DFT results

We ran PBEsol on V at the (11-21)[1-100] symmetric tilt grain boundary in hcp Ru (one solute atom per 0.84 nm²) (remark: the same calculation in r2SCAN missed its lab check) and found that its min E_seg vs. substitutional solute in bulk Ru (E_seg < 0: segregation favored) is -0.31 eV.